- rock-salt ScN (Fm-3m, #225): DFT-r2SCAN density 4.30 g/cm³, cohesive energy 6.59 eV/atom [measured: density = 4.298 g/cm³ (X-ray), cohesive energy = 6.7 eV per atom (rock-salt)]
- BaGa2TiO6 (R3m): DFT-r2SCAN density 5.94 g/cm³, energy above competing phases 21 meV/atom, cohesive energy 5.67 eV/atom
- CaAl5P3 (P21/m, #11): DFT-r2SCAN density 2.47 g/cm³, energy above competing phases 66 meV/atom, cohesive energy 3.96 eV/atom, states at Fermi level 0.16 per eV per atom
- Cu3Sb2 (P4/nmm, #129): r2SCAN+rVV10 density 8.03 g/cm³, energy above competing phases 88 meV/atom, cohesive energy 3.51 eV/atom, states at Fermi level 0.39 per eV per atom